DFT results

Task: estimate the PBEsol result for a sheet of GeBiSbSe4.
Answer: formation energy from the elements -0.25 eV/atom

Task: estimate the SevenNet-l3i5 (machine-learned potential) result for ZrSnSe4 (space group #164) (remark: doubtful: it includes the strain energy of another functional's geometry).
Answer: formation energy from the elements -0.81 eV/atom

Q: What does SevenNet-l3i5 (machine-learned potential) give for CaCdZnO3 (space group P3m1)?
A: The formation energy from the elements is -1.70 eV/atom.

Q: What does PBE give for Pb3Se2Te (space group Immm)?
A: The formation energy from the elements is -0.49 eV/atom.

Q: What does PBE give for Ge2Bi2STe4 (space group #8)?
A: The formation energy from the elements is -0.12 eV/atom.

Task: estimate the PBE result for GaIn2BSb4 (space group #6).
Answer: formation energy from the elements 0.17 eV/atom

Q: What does rSCAN give for La2WS6 (space group R-3) (remark: doubtful: it includes the strain energy of another functional's geometry)?
A: The formation energy from the elements is -1.49 eV/atom.

Q: What does PBEsol give for ordered Hf0.5Zr0.5O2 (space group #119)?
A: The formation energy from the elements is -3.56 eV/atom.

Q: What does PET-OMat-S (machine-learned potential) give for Co2InSb (space group #4)?
A: The formation energy from the elements is 0.22 eV/atom.

Task: estimate the SevenNet-0 (machine-learned potential) result for Pd3Au2CuSn2 (space group #25).
Answer: formation energy from the elements -0.29 eV/atom

Q: What does MACE-MPA-0 (machine-learned potential) give for InGa2PSb2 (space group #119)?
A: The formation energy from the elements is -0.17 eV/atom.

Task: estimate the LDA result for CdPbPCl (space group #156).
Answer: formation energy from the elements -0.20 eV/atom